Computed values

Task: estimate the r²SCAN+rVV10 result for ZrSn2S2Se4 (space group P3m1).
Answer: hole mass (harmonic mean over directions) 0.296 m_e

Task: estimate the HSE06 result for ordered Ba2Sb0.5P0.5 (space group #123).
Answer: lowest optical phonon at the zone centre (negative if imaginary) 39.77 cm⁻¹

Q: What does r2SCAN give for SnGe2Pb2 (space group Imm2)?
A: The density of states within about 0.2 eV of the Fermi level is 0.168 states/eV per atom.

Q: What does r²SCAN-L give for Ga4AlN4As (space group #119) (at 5 GPa)?
A: The calculated band gap is 0.00 eV.

Task: estimate the PBEsol result for Ir2SnPb3 (space group #224) (+1.5% [001]/[110] shear strain).
Answer: energy relative to the unstrained cell 0.257 meV/atom and shear stress 0.231 GPa

Q: What does PET-OMAD-S (machine-learned potential) give for ordered In0.75Al0.25P0.5As0.5 (space group #38) (+1% strain applied along the [001] axis)?
A: The lowest optical phonon at the zone centre (negative if imaginary) is 43.37 cm⁻¹.

Task: estimate the AK13 result for CsYTe2 (space group P63/mmc).
Answer: calculated band gap 2.47 eV

Task: estimate the r2SCAN result for NbPd4 (space group #87) (-1% equibiaxial strain in (001)) (remark: without LO-TO splitting).
Answer: highest zone-center phonon 201 cm⁻¹